First-principles data

crystal, functional, remark, "log10 of the backward rate constant in s⁻¹ (300 °C, per site at unit coverages)"
the reaction Ir(CH2CHCHCH2)(Cp)* + O* → Ir(cyclo[CCHCHCHCH])(CH2CHCHCH2)* + OH* on Ir(211), harmonic transition-state theory on rev-vdW-DF2, "this method missed its lab check on barriers; an adsorbate's ring lies on the surface, and has nearly left its metal; the barrier may be far too high, as the path may not begin at the reactant's lowest pose", -12.3